DFT results

| Compound | Case | Theory | Remark | Result |
|---|---|---|---|---|
| In_4 on low-temperature (α) cristobalite SiO$_{2}$(101), 4.9 F·nm⁻² | most stable cluster geometry obtained, surface reaction not included | rev-vdW-DF2 | the same calculation in r2SCAN+rVV10 missed its lab check; rests on an intact structure that is metastable against reacting with the surface | energy required to detach a single atom from the cluster onto the bare surface as an isolated adatom 1.76 eV |
| In ad-cluster of 6 atoms on Si(111) with full H termination, one H to each top Si atom | most stable cluster geometry obtained, surface reaction not included | r²SCAN+rVV10 | this method missed its lab check; a larger cell may hold a lower, longer shape; rests on an intact structure that is metastable against reacting with the surface | energy required to detach a single atom from the cluster onto the bare surface as an isolated adatom 1.70 eV; fragmentation energy into adsorbed clusters of 4 and 2 atoms 2.31 eV; fragmentation energy into adsorbed clusters of 3 and 3 atoms 2.93 eV |
| 4-atom iron nucleus on the surface of monolayer MoS$_{2}$ | most stable cluster geometry obtained, surface reaction not included | r²SCAN+rVV10 | this method missed its lab check; rests on an intact structure that is metastable against reacting with the surface | energy required to detach a single atom from the cluster onto the bare surface as an isolated adatom 1.39 eV; fragmentation energy into adsorbed clusters of 2 and 2 atoms 2.13 eV |
| 6-atom indium nucleus on the surface of monolayer WSe$_{2}$ | most stable cluster geometry obtained, surface reaction not included | r²SCAN+rVV10 | this method missed its lab check; a larger cell may hold a lower, longer shape | energy required to detach a single atom from the cluster onto the bare surface as an isolated adatom 1.40 eV |